First-principles data

DFT (PBEsol) run on (11-20)-oriented Zr3N2 surface (space group R3m), 8.0 Å thick film finished: vacuum work function = 3.28 eV
r2SCAN meta-GGA run on ordered Sn0.25Si0.25Ge0.5 (space group Imm2) finished: volume = 24.9 Å³ per atom